According to r2SCAN, SrAu11Sn (space group C2/m) has an E_form of -0.21 eV atom⁻¹.
According to r2SCAN+rVV10, La5In3 (space group I4/mcm) has an E_form of -0.54 eV atom⁻¹.
At the r2SCAN level, BaSr15Nb8O24N8 (space group Cm) shows an E_form of -2.70 eV atom⁻¹.
According to r2SCAN, BeCdSi2P4 (space group I-4) has an E_form of -0.32 eV atom⁻¹.